r²SCAN run on RbK2WS4 (I-42m) finished: density of states within about 0.4 eV of the Fermi level = 0.553 states/eV per atom, highest zone-centre vibration of the computed cell = 430.6 cm⁻¹
PBEsol run on LaOs2Si2 (I4/mmm) finished: density of states within about 0.4 eV of the Fermi level = 0.532 states/eV per atom, highest zone-centre vibration of the computed cell = 398.4 cm⁻¹
optB86b-vdW run on Ba2Ga3Si (P6/mmm), -3% equibiaxial strain in (11-20) finished: density of states within about 0.4 eV of the Fermi level = 0.507 states/eV per atom
OFR2 run on Zr3Sn (Pm-3m) finished: density of states within about 0.4 eV of the Fermi level = 1.193 states/eV per atom
r2SCAN+D3(BJ) run on Nb4S3Se5 (P3m1), +2.4% [1-100] uniaxial strain finished: density of states within about 0.4 eV of the Fermi level = 0.707 states/eV per atom, energy relative to the unstrained cell = 5.333 meV/atom, uniaxial stress, positive in tension = 3.293 GPa
WC run on LuIn (P4/mmm) finished: density of states within about 0.4 eV of the Fermi level = 0.743 states/eV per atom
rVV10 run on NbPd2 (C2/m) finished: density of states within about 0.4 eV of the Fermi level = 0.645 states/eV per atom
r²SCAN run on ZrNbTiN3 (P-3m1) finished: density of states within about 0.4 eV of the Fermi level = 0.300 states/eV per atom
HSE06 run on Sr2Au2Zn3Si3 (C2) finished: density of states within about 0.4 eV of the Fermi level = 0.297 states/eV per atom, highest zone-centre vibration of the computed cell = 267.5 cm⁻¹
r²SCAN run on Zr6Al2GaC3 (C2/m), biaxially strained by -3% in the (001) plane, cell otherwise fixed finished: density of states within about 0.4 eV of the Fermi level = 0.379 states/eV per atom, energy relative to the unstrained cell = 34.29 meV/atom, mean in-plane stress, positive in tension = -11.23 GPa
LDA run on Mn4Zn3GaSi4 (Amm2), at the lattice parameters of Mn4Zn3GaGe4 finished: density of states within about 0.4 eV of the Fermi level = 0.502 states/eV per atom, spin polarisation near the Fermi level = -25.58 %, largest spin moment on one atom = 2.385 μB
r2SCAN+D3(BJ) run on TiMo3S2Se6 (P3m1), biaxially strained by -4.5% in the (0001) plane, cell otherwise fixed finished: density of states within about 0.4 eV of the Fermi level = 0.182 states/eV per atom, energy relative to the unstrained cell = 63.48 meV/atom, mean in-plane stress, positive in tension = -11.95 GPa